Computed values

α-alumina, C_Al–Mg_Al, lowest formation energy configuration for each q
functional: DD-r2SCAN
remark: the supercell may bias an open shell's anisotropy; not checked against measurements
lowest principal value of the force dipole tensor at defect charge q = +1, Fermi level at the top of the valence band (positive when it dilates the crystal): 1.9 eV
middle eigenvalue of the elastic dipole tensor, charge state +1, EF at the valence band maximum (positive for lattice expansion): 5.5 eV
highest elastic dipole principal value for the defect with charge +1, Fermi level at the top of the valence band (expansion positive): 24.3 eV